Al₃GaP₂As₂ (No. 6)
functional: DFT (PBEsol)
softest optical mode frequency at q = 0 (negative if unstable): 71.93 cm^-1